Simulation summary

Compound & Symmetry & System & Functional & Volume [A^3/atom] \\
\hline
tetragonal NOClF$_{4}$ & I4cm & pressure: 3 GPa & HSE06+D3 & 12.9 \\